At the HSE06 level, Na3H2I in Immm, No. 71 shows a computed direct gap Eg,dir of 4.972 eV.
At the HISS level, the (010) surface of AgCuSnTe3 in P2_1/m, No. 11 (t_film = 4.3 Å) shows a computed direct gap Eg,dir of 0.720 eV.
According to HSE06, Sr2HfS4 in Pbam, No. 55 has a computed direct gap Eg,dir of 2.438 eV.
According to HSE06, KCaBr3 (potassium calcium bromide) in R-3, No. 148 has a computed direct gap Eg,dir of 5.895 eV.
At the HSE06 level, the (110) surface of CaSn2S5 in P-1 (7.7 Å film) shows a computed direct gap Eg,dir of 1.645 eV.
At the HISS+SOC level, the (100) surface of Cd3S2Te in Imm2, No. 44 (t_film = 8.5 Å) shows a computed direct gap Eg,dir of 2.763 eV.
At the HSE06 level, the (11-20) surface of KNCO in R3m, No. 160 (t_film = 12.5 Å) shows a computed direct gap Eg,dir of 5.550 eV.
At the HISS+SOC level, the (010) surface of Ba2HgO2Br2 in C2/m (10.6 Å film) shows a computed direct gap Eg,dir of 4.904 eV.
At the HISS level, the (10-10) surface of BaTlSb in P6_3mc, No. 186 (t_film = 4.2 Å) shows a computed direct gap Eg,dir of 1.152 eV.
According to LDA, the (010) surface of Sr3Cd2P4 in C2/m, No. 12 (t_film = 8.6 Å) has a computed direct gap Eg,dir of 0.471 eV.
At the HSE06 level, a slab model of the (100) surface of CsRbCaCl4 (~8 Å thick, outermost Ca replaced by Sr) shows a computed direct gap Eg,dir of 5.704 eV.
At the HISS+SOC level, the (110) surface of Cs2Ga2As2O in C2/m, No. 12 (t_film = 3.8 Å) shows a computed direct gap Eg,dir of 2.276 eV.